Calculated properties

Cd4Al6O12S [I-43m], at 600 K; r²SCAN; phonon thermal conductivity 4.3 W/m-K; phonon thermal conductivity of the isotopically pure crystal 4.3 W/m-K; κ_lat (grain size 100 nm) 2.6 W/m-K; lattice thermal diffusivity (D_lat) 1.7 mm²/s; Cv-weighted anharmonic phonon linewidth as % of frequency 2.7
MgIn9Bi2 [No. 123]; r²SCAN; distance to the convex hull 96 meV/atom
V5Mn4Ru [No. 123]; r²SCAN (remark: may be wrong, to judge by measurements); magnetic Curie temperature 2550 K; mean-field ordering temperature 3620 K; paramagnetic Curie temperature θp -6160 K; magnon bandwidth 937 meV
α-GeTe [R3m], interstitial H; HSE; (+/-) transition level above the valence band 0.50 eV; (+/-) transition level below the conduction band 0.23 eV